formula & space group & case & functional & result \\
\hline
carbon & - & 2D sheet, in-plane ε_xx = ε_yy = -1.2% & CHGNet 0.3.0 (machine-learned potential) & energy relative to the unstrained structure 9.138 meV/atom; mean in-plane stress (σ_xx + σ_yy)/2 (negative in compression) -5.059 N/m \\
Si1 Sn1 & Imm2 & (001) biaxial strain, ε = -1.2% & GFN1-xTB (tight binding) & energy relative to the unstrained structure 2.006 meV/atom; mean in-plane normal stress in the tension-positive convention -0.991 GPa \\
Ag1 Al1 & P-6m2 & (0001) biaxial strain, ε = +1% & SevenNet-0 (machine-learned potential) & energy relative to the unstrained structure 0.973 meV/atom; mean in-plane normal stress in the tension-positive convention 0.908 GPa \\
Nb3 O8 Zr1 & Cmmm & +3.6% (010) biaxial strain, out-of-plane dimension fixed & SevenNet-l3i5 (machine-learned potential) & energy relative to the unstrained structure 49.48 meV/atom; mean in-plane normal stress in the tension-positive convention 19.36 GPa \\